Simulation summary

With r2SCAN with HSE06 band edges, we obtain for Ti substituting for Zn in ordered inverse spinel zinc orthostannate [P4122] (on the 4a site with 6 O neighbours at a mean 2.13 Å) (remark: a further charge may be stable; this method missed its lab check) a most positive stable charge of 2 e.